Calculated properties

[RPBE//r2SCAN+rVV10] a-SiO2 at a surface coverage of 4.1 OH/nm², reaction O-H* + O-Ge(OH)3* → (O)2Ge(OH)2* + H2O (condensation; following O-H* + GeCl4 → O-GeCl3* + HCl and then O-GeCl3* + H2O → O-GeCl2(OH)* + HCl and then O-GeCl2(OH)* + H2O → O-GeCl(OH)2* + HCl and then O-GeCl(OH)2* + H2O → O-Ge(OH)3* + HCl; the grafted Ge is bonded to one O of the surface), simulation box cross-sectional area: 1.45 nm2 (remark: not checked against measurements; one patch of a glass that a learned potential made): activation energy = 0.46 eV
[r2SCAN+rVV10] H-covered Ge(110) with one adatom bound to each topmost Ge, etch step (*Ge)(*GeH)GeF2 + HF(g) + HF(g) → (*GeH)GeF3 + *GeH + HF(g) (HF breaking the Ge-Ge back bond, with a second HF as the proton's relay; once the site has reacted with 1 HF), simulation box with 1.36 nm² in-plane area (remark: this method missed its lab check on barriers; a higher saddle may lie on the way; the relay never takes the proton): intrinsic activation barrier (referenced to the adsorbed reactants) = 1.67 eV, ΔE‡ measured from the separated reactants = 0.72 eV, backward barrier from a reaction intermediate = 1.68 eV